Calculations on AlSiSe₃ (P3̄1m) with r²SCAN+rVV10 yield an electrons per atom (filled shells, Al 3p) of 1.7, an electrons per atom (filled shells, Si 3p) of 2.4, an electrons per atom (filled shells, Se 4p) of 4.5 and a band centre from the valence band top (filled shells, Se 4p) of -2.51 eV.
Calculations on K₃LaBi₂Te₆ (C2/m) with r²SCAN+rVV10 yield an electrons per atom (filled shells, K 3p) of 6.0, a band centre from the valence band top (filled shells, K 3p) of -13.41 eV, an electrons per atom (filled shells, La 5d) of 1.8, an electrons per atom (filled shells, La 4f) of 0.2, a band centre from the valence band top (filled shells, La 4f) of -0.51 eV and an electrons per atom (filled shells, Bi 6s) of 2.0.
With r²SCAN, we obtain for magnesium gallium sulfide (I4̄) an electrons per atom (filled shells, Ga 4s) of 0.9, a band centre from the valence band top (filled shells, Ga 4s) of -7.18 eV, an electrons per atom (filled shells, Ga 4p) of 1.7, an electrons per atom (filled shells, S 3p) of 4.8 and a band centre from the valence band top (filled shells, S 3p) of -1.88 eV.
Calculations on YbAu3Al7 (R-3c) with r²SCAN yield an electrons per atom (filled shells, Al 3p) of 2.2 and a band centre from the Fermi level (filled shells, Al 3p) of -3.74 eV.